When SrIr2Ge2 [I4/mmm] (face: (0 0 1)) is calculated with r2SCAN, the minimum surface energy among terminations of the (001) plane is 0.75 J m-2 and the work function Φ of the (001) surface (lowest-energy termination) is 2.47 eV. When Ba3GaN3 [P63/m] is calculated with r2SCAN, the bulk modulus K is 45 GPa. When double perovskite Ca2ScSbO6 is calculated with the study of doping limits (r2SCAN, against HSE06's band edges), the n-type pinning energy below the CBM is 1.62 eV and the p-type doping limit above the VBM is 1.57 eV. We ran HSEsol on Ca7Sc16RhSe32 [P-1] and found that its volumetric mass density is 4.44 g/cc and its formation energy ΔEcp relative to the most competing phases is 42 meV/atom. We ran r2SCAN on Ni5Pt6Ge [Immm] and found that its cell volume per atom is 13.4 Å³/atom. When ZnAu2SnTeS3 [Cm] is calculated with HSE06, the hole Fermi surface complexity factor (HSE06) is 3.4, the HSE06 hole effective mass along the lightest direction is 0.35 m_e, the mh* in the heaviest direction (HSE06) is 11.28 m_e, the minimum vertical separation between the two highest valence bands near the VBM (HSE06) is 1.45 eV, the assured Nv*K* for holes (HSE06) is 2.9 and the assured hole DOS mass mdh calculated with the HSE06 hybrid functional is 1.67 m_e. When the (10-12) surface of LaMg2Cu9 [P63/mmc] is calculated with r2SCAN, the electron work function is 4.05 eV. We ran r2SCANh on delafossite AgFeO2 [R-3m] and found that its formation enthalpy is -1.21 eV atom⁻¹. When RhSn2 [I4/mcm] is calculated with r2SCAN+rVV10, the formation enthalpy is -0.40 eV atom⁻¹. When Sr16Ni15OsO48 [Cm] is calculated with r2SCAN+U, the magnetic moment is 0.00 μ_B/atom. When BiInO2(10-10) [P63/mmc] is calculated with r2SCAN, the ΔE_Cl* (r2SCAN) is -1.10 eV. We ran r2SCANh on CaGe2O5 [Pbam] and found that its formation enthalpy is -2.29 eV atom⁻¹. We ran PBEsol on Sr2CuGeSi2 [Fmmm] and found that its magnetic moment is 0.00 μ_B/atom. We ran HSE06 on ZnIn2SnP4 [I-42m] and found that its calculated Eg^dir is 1.52 eV. When In on the P site in In3AsP2 [Cc] is calculated with the study of a defect in DD-RSH-CAM (with r2SCAN+rVV10's lattice and size correction), the DD-RSH-CAM donor transition level below the conduction band minimum is 0.55 eV, the defect acceptor level above the VBM (DD-RSH-CAM) is 1.06 eV and the depth of the deepest CTL from the closest band edge (DD-RSH-CAM functional) is 0.55 eV. When a neutral Te vacancy in Cd4TeSe3 [P-43m] (Te-rich) is calculated with r2SCAN+rVV10, the defect formation enthalpy ΔHf is 2.65 eV.